Within r2SCAN+rVV10//rev-vdW-DF2, BCl₂* → BCl* + Cl* on Rh(100) (remark: not checked against measurements) is found to have a reaction energy (each species adsorbed separately) of -1.39 eV.
Within optB88-vdW//rev-vdW-DF2, the Langmuir–Hinshelwood reaction of Mo(acac)2 with atomic oxygen to give Mo(CH₃C(O)CHC(CH₂)O)(acac)* and OH* on the Mo(111) facet (acac: acetylacetonate) (remark: this method puts whole depositions too far uphill) is found to have a reaction energy (each species adsorbed separately) of 0.34 eV.